First-principles data

Ni5Rh4Cr4 [I4/m, #87], (110) facet, 6.5 Å thick
functional: DFT (PBEsol)
density of states within about 0.2 eV of the Fermi level: 1.377 states/eV per atom
spin polarisation near the Fermi level: 24.41 %
largest spin moment on one atom: 2.494 μB

MgAuCu2 [I4/mmm], (100) surface, 5.8 Å film
functional: DFT (r2SCAN)
remark: doubtful: the k-mesh, or the interpolation on it, may be too coarse
work function: 4.2 eV